{"formula": "α-Al2O3", "sg": "R-3c", "case": "interstitial Ni, charge -1, spin 1/2, about C1 symmetry, nucleus: O with 3 Al at 1.81 to 1.94 Å and 1 Ni at 1.98 Å, 1.98 Å from the atom with the most spin", "xc": "HSE06 hybrid DFT", "remark": "this charge is never the stable one", "spin-up minus spin-down p occupation in the atom's PAW sphere [electrons]": 0.048}